Computed values

With LAK on r²SCAN geometries, we obtain for an In atom (bonded to 4 O; 1.74 Å from the defect) at an O vacancy with one H 3.7 Å away (charge -1; as H on metal; the missing O was bonded to 4 In; the metals nearest to the vacant site are Ga at 1.7 Å, In at 1.7 Å, In at 1.8 Å, In at 3.2 Å and Zn at 3.6 Å) in amorphous phase of In-Ga-Zn-O with 4:1:1 cation stoichiometry (remark: such values missed their lab check, which had only other elements; a learned potential made the glass; it may ionize in a larger cell; metals trap two of the electrons, and in HSE06 such forms are almost never as stable as charge +1) a ¹¹⁵In NMR quadrupolar coupling parameter C_Q of -136 MHz. With HISS, we obtain for substitutional N on an O site with added H near the amorphous Al2O3/amorphous InGaZn4O7 interface (2.2 Å into the amorphous InGaZn4O7 from interface 1) (remark: one site in one model; a metastable level in HSE06; the passivant doesn't stay bonded at the defect; includes a wider rearrangement of the stack; an unsure charge correction; the same calculation in HSE06 missed its lab check) a +4/+3 CTL referenced to the VBM of amorphous InGaZn4O7 of 1.84 eV. With HSE06 on r²SCAN geometries, we obtain for an extra Be atom in organosilicate glass (SiCOH) with CH2 as a quarter of its bridges (charge 0, mean over cells) (remark: not checked against measurements; the glass is a bond-switching model; a lower path may be missing) a ΔE‡ for 10 Å migration from the lowest-energy site of 3.02 eV. With DFT-HSE06, we obtain for Ir on the Si site in hafnon (HfSiO4) (remark: spin-orbit coupling matters here, and is left out; less sure for a partly filled d or f shell; the host's gap may be too narrow) a charge-state transition level (2-/-) referenced to the VBM of 5.06 eV, a charge-state transition level (2-/-) under the CBM of 2.18 eV, a charge-state transition level (4-/2-) referenced to the VBM of 5.41 eV and a charge-state transition level (4-/2-) under the CBM of 1.83 eV. Calculations on one impact of a neutral 25 eV Ar atom on fluorinated monoclinic HfO2(-111) at a coverage of 18.3 F nm⁻² (incident at 55° from the normal, on a line that passes 1.61 Å from F 1.2 Å above the top and 1.79 Å from F 0.3 Å above the top, slab at 0 K) with DFT-r2SCAN (remark: not checked against measurements; one trajectory, not a mean; too near zero to tell its sign) yield a net energy change of the relaxed slab plus any departed species at rest, relative to the pristine slab and the free projectile of -0.02 eV. With optB86b-vdW on r²SCAN geometries, we obtain for Pt migration by the vacancy mechanism in W2C (P-31m) (on W's site, paired with a vacancy of W, rich limits set by the pure elements or spontaneous vacancies, ignoring other compounds) (remark: the same calculation in r2SCAN missed its lab check; diffusion in real samples may be far faster) an activation energy of diffusion with equilibrium vacancies, W-rich of 4.24 eV and an activation energy of diffusion with equilibrium vacancies, C-rich of 4.16 eV. With LAK on r²SCAN geometries, we obtain for an In atom (with a share of the trapped electrons; neighbours O at 2.19, 2.22, 2.29 and 2.38 Å; nearest metal Zn at 2.82 Å; 2.88 Å from the defect) at interstitial H (charge -1; as a hydroxyl; nearest metals Zn at 2.4 Å, Zn at 2.7 Å, Zn at 2.7 Å, In at 2.8 Å and In at 2.9 Å) in amorphous In-Zn oxide (In:Zn = 1:3) (remark: such values missed their lab check, which had only other elements; a learned potential made the glass; it may ionize in a larger cell; metals trap two of the electrons, and in HSE06 such forms are almost never as stable as charge +1; includes a lasting rearrangement of the glass; the sign means little, as η is near 1) a ¹¹⁵In NMR quadrupolar coupling parameter C_Q of 131 MHz and an EFG asymmetry parameter η of 0.92. With PBEsol ΔSCF on r²SCAN+rVV10 geometries, we obtain for an O atom (bonded to C and Al, and to Al of the surface) of intact adsorbed AlMe2(OiPr) on bare Al(111) surface (coverage 0.91 per nm²) (remark: its lab check passed, but had no case like this) an O 1s binding energy (referenced to the Fermi level, calibrated to one measured line) of 532.30 eV. With rev-vdW-DF2, we obtain for the band of the Hf-O stretch of O bonded to Hf and Sn (one mode per cell) at the reacting site after the step Sn-O-H* + HfCl4 → Sn-O-HfCl3* + HCl (earlier: SnCl4 binds at O-H and loses Cl as HCl, then H2O replaces the grafted group's Cl with OH, releasing HCl (three times)) on α-cristobalite SiO2(101) surface with 4.9 single silanol groups per nm² (1.6 nm² cell) (remark: the product may have lower forms) a mean bond length ⟨r⟩ of the stretching bonds of 1.992 Å. With r²SCAN ΔSCF on r²SCAN+rVV10 geometries, we obtain for a surface N atom (bonded to 2 Si, and to Ga of the adsorbate; 0.2 Å below the adsorbate-free surface's top heavy atom) beside intact adsorbed GaEt3 on bare β-Si3N4(0001) (coverage 0.67 per nm²) (remark: its lab check passed, but had no case like this; the surface is metastable, as it has a lower form; partly dissociated, with a bond stretched by over 18%; at best metastable, as a reacted form is lower) an E_B(N 1s) (adsorbate-free surface E_vac = 0, calibrated to one experimental line) of 402.96 eV, a N 1s relative binding energy (substrate line set to zero) of 0.33 eV, an initial-state contribution to the substrate-referenced nitrogen 1s binding-energy shift of 0.49 eV and a final-state relaxation term in BE(N 1s) − BE(substrate N 1s) of -0.16 eV. Calculations on the SiH3Cl* → SiH2Cl* + H* elementary reaction on Si-terminated PtSi ((011) facet, axes b < a < c) with an Cl precoverage of 6.3 per nm² (1.58 nm² cell) with harmonic transition-state theory on rev-vdW-DF2 (remark: this method missed its lab check on clean surfaces' barriers; the surface itself rearranges) yield a log10 k_b (s⁻¹ per site, unit coverages) at 300 °C of 6.5. Calculations on the band of the Al-O stretch of OH bonded to Al and Mo (one mode per cell) at the reacting site after the step O-H* + MoO2Cl2 → O-MoO2Cl* + HCl on (OH + H)/AlN(10-10) at full coverage (one OH atop each surface Al, one H atop each surface N) (0.9 nm² cell) with DFT-PBEsol (remark: the product may have lower forms) yield a mean bond length ⟨r⟩ of the stretching bonds of 1.763 Å.